{"compound": "NH3* → NH2* + H* on Cp-precovered Mo(321) (2.4 Cp/nm²)", "system": "A = 1.67 nm²", "method": "optB88-vdW//rev-vdW-DF2", "remark": "not checked against measurements; the layer rearranges into a lower form than its reference; the layer has a lower arrangement that the search missed", "reaction energy E_rxn, non-interacting separate adsorbates [eV]": -1.40}
{"compound": "amorphous In-Zn oxide (In:Zn = 2:1)", "system": "In atom (bonded to 5 O; to 6 O without the defect; 2.49 Å from the defect) at an O vacancy (charge 0; the missing O was bonded to 4 In; nearest metals In at 2.0 Å, In at 2.0 Å, In at 2.5 Å, In at 2.6 Å and In at 3.3 Å)", "method": "HSE06 on r2SCAN geometries", "remark": "such values missed their lab check, which had only other elements; a learned potential made the glass; it may ionize in a larger cell; includes a lasting rearrangement of the glass", "quadrupole coupling constant C_Q of ¹¹⁵In [MHz]": 290}
{"compound": "(Pb + F)-doped rutile TiO2 (16-f.u. cell, 1 Ti replaced with Pb, 2 O replaced with F)", "system": "space group C2, fully optimized lattice, most stable atomic arrangement found", "method": "r2SCAN+rVV10", "remark": "not checked against measurements; the rutile cell can't hold a distortion that may lower it", "average Ti–ligand bond length [Å]": 1.945, "shortest Ti bond length [Å]": 1.818, "effective number of neighbours coordinating titanium": 5.6, "max. Ti displacement from ideal site [Å]": 0.19, "average Pb–ligand bond length [Å]": 2.326, "shortest Pb bond length [Å]": 2.301}
{"compound": "adsorbate-free Rh(111)", "system": "surface Rh atom (bonded to 9 Rh, and to Br of the adsorbate; level with the adsorbate-free surface's top heavy atom; one of 4 alike) beside intact adsorbed TiBr4, adsorbed at an areal density of 1.01/nm²", "method": "PBEsol ΔSCF on r2SCAN+rVV10 geometries", "remark": "its lab check passed, but had no case like this; partly dissociated, with a bond stretched by over 18%", "Rh 3d5/2 binding energy (referenced to the Fermi level, calibrated to one measured line) [eV]": 306.85, "Rh 3d5/2 CLS relative to the substrate component [eV]": -0.37}
{"compound": "elemental ruthenium", "space_group": "P63/mmc, No. 194", "system": "complex of an interstitial O atom and a substitutional S_Ru defect, 96-atom host supercell", "method": "PBEsol on rescaled r2SCAN geometries", "remark": "not checked against measurements; the interaction reaches far, so further shells and periodic images may matter; only an order of magnitude, with no vibrational entropy", "log10 of the equilibrium association constant K = [XY]/([X][Y]) in dilute solution at 100 °C (pair and free-solute concentrations per host atom)": 18.3, "log10 of the equilibrium association constant K = [XY]/([X][Y]) in dilute solution at 400 °C (pair and free-solute concentrations per host atom)": 10.3}
{"compound": "gas-phase protolysis SiH(CH3)2(N(CH3)2) + H2 → SiH2(CH3)(N(CH3)2) + CH4", "method": "ωB97X-D3(BJ)", "Si-H distance (new bond, first product) [Å]": 1.49, "Mayer bond order of the new Si-H bond in the first product": 0.95, "Si Hirshfeld charge (first product) [e]": 0.36, "H-C bond length in the second product (bond formed by the reaction) [Å]": 1.10, "Mayer bond order of the second product's new hydrogen–carbon bond": 1.00}
{"compound": "adsorbate-free β-Ga2O3(010)", "system": "F atom (bonded to Mo, and to Ga of the surface; one of 3 alike) of intact adsorbed MoF6, adsorbed at an areal density of 0.73/nm²", "method": "HSE06 ΔSCF on r2SCAN+rVV10 geometries", "remark": "its lab check passed, but had no case like this; the surface is metastable, as it has a lower form; partly dissociated, with a bond stretched by over 18%; at best metastable, as a reacted form is lower; a bond of the surface opens", "F 1s binding energy (referenced to the vacuum level of the adsorbate-free surface, calibrated to one measured line) [eV]": 691.00}
{"compound": "3C-carborundum", "system": "manganese atom occupying a silicon lattice site, neutral defect with 3 unpaired electrons", "method": "r2SCAN + T-matrix and Boltzmann transport", "remark": "this method missed its lab check; leaves out scattering by the defect's spin or reorientation; rough, as its electronic state depends on the k-points; rough, as an atom is too loosely held to be harmonic; sensitive to a small gap between the defect's levels", "κL at 300 K with 1 × 10¹⁷ defects/cm³ [W/(m K)]": 462, "phonon thermal conductivity at 300 K and a defect density of 1 × 10¹⁸ cm⁻³ [W/(m K)]": 381, "κph (T = 300 K, n_def = 1 × 10¹⁹ cm⁻³) [W/(m K)]": 234, "lattice heat conductivity for 1 × 10²⁰ defects per cubic centimetre at 300 K [W/(m K)]": 78.9, "κL at 300 K with 1 × 10²¹ defects/cm³ [W/(m K)]": 13.8}